First-principles data

r²SCAN+rVV10 gives luzonite Cu3AsS4 (temperature: 300) a 4-phonon to total scattering rate ratio for heat-carrying modes (phonon BTE, r2SCAN, 300 K) of 14.4 % and a MFP below which phonons contribute 50% of κ_lat at 300 K (r²SCAN, BTE) of 84.0 nm.
Boltzmann equation in r²SCAN predicts that AgBe2GaSe4 in I-42m has an off-diagonal share of the lattice thermal conductivity at 300 K from r2SCAN Boltzmann transport of 1.63 %, a lattice thermal conductivity anisotropy ratio κ_max/κ_min at 300 K (BTE, r2SCAN) of 1.26, a minimum principal component of κph(300 K) from the BTE at the r²SCAN level of 4.77 W m-1 K-1, a mean phonon Γ/ω (r2SCAN, 300 K) of 1.1 % and a lattice thermal conductivity (κxx + κyy + κzz)/3 at 300 K (r2SCAN, BTE) of 5.60 W m-1 K-1.
r²SCAN predicts that MgCdO2 in Pna21 (temperature: 300) has a largest principal value of the r2SCAN BTE lattice thermal conductivity tensor at 300 K of 12.00 W m-1 K-1, a mean κ_lat at 300 K with no phonon–isotope scattering (r2SCAN phonon BTE) of 11.77 W m-1 K-1, a 4-phonon to total scattering rate ratio for heat-carrying modes (phonon BTE, r2SCAN, 300 K) of 8.6 %, a MFP below which phonons contribute 50% of κ_lat at 300 K (r²SCAN, BTE) of 108.7 nm, a κ_lat along the a axis at 300 K from the phonon Boltzmann equation in r2SCAN of 10.23 W m-1 K-1 and a lattice thermal cond. κ_latt ∥ b (T = 300 K, r2SCAN, Boltzmann eq.) of 11.52 W m-1 K-1.
Boltzmann equation in r²SCAN+rVV10 predicts that Ba3ThTe7 in Imm2 has a wave-like tunneling fraction of the lattice thermal conductivity at 300 K from r2SCAN with van der Waals corrections of 17.73 %, a lattice thermal conductivity anisotropy ratio κ_max/κ_min at 300 K (BTE, r2SCAN) of 1.39, a minimum principal component of κph(300 K) from the BTE at the r²SCAN level of 0.58 W m-1 K-1, an average frequency-normalised phonon broadening at 300 K from r2SCAN including dispersion interactions of 3.3 % and a lattice thermal conductivity (κxx + κyy + κzz)/3 at 300 K (r2SCAN, BTE) of 0.68 W m-1 K-1.
r²SCAN predicts that Fe6RhSi in P4/mmm has a ρ of 8.01 g/cc, a formation energy with respect to competing phases of 106 meV per atom, an E_coh per atom of 4.89 eV atom⁻¹ and a Fermi-level density of states of 0.70 per eV per atom.
r²SCAN gives SnVO4 in I41md (temperature: 300) (remark: without scattering by spins) a largest principal value of the r2SCAN BTE lattice thermal conductivity tensor at 300 K of 2.95 W m-1 K-1, a mean κ_lat at 300 K with no phonon–isotope scattering (r2SCAN phonon BTE) of 2.88 W m-1 K-1, a κ_lat along the a axis at 300 K from the phonon Boltzmann equation in r2SCAN of 2.95 W m-1 K-1, a lattice thermal cond. κ_latt ∥ b (T = 300 K, r2SCAN, Boltzmann eq.) of 2.95 W m-1 K-1 and a c-axis lattice thermal conductivity at 300 K from the Boltzmann transport equation with r2SCAN of 2.72 W m-1 K-1.
r²SCAN gives Rb2VF4 in I4/mmm a G of 22.7 GPa and a tensile modulus of 59 GPa.
HSE06, on the structure from r²SCAN gives RbO3 in P21/c a clamped-ion dielectric permittivity ε(∞) of 2.33.
r²SCAN+rVV10 gives a (111)-oriented La3TiO surface in Pm-3m an E_vac − EF of 3.22 eV.
r²SCAN with the gap of HSE06, with independent particles gives Au8GeS6 in Pna21 a highest principal refractive index n_max (1550 nm) of 2.93.
r²SCAN gives rock-salt YS in Fm-3m an optical transmission window width above the lowest-energy plasmon of 0.00 eV, a spectral width of the hyperbolic region of 0.00 eV, a chroma of 30, a lightness in CIE L*a*b* colour space of 91, an a* value of -5 and a b* color value (+ yellow, − blue) of 29.
r²SCAN gives LaPtBr in P213 an atomic volume of 29.7 Å³/atom.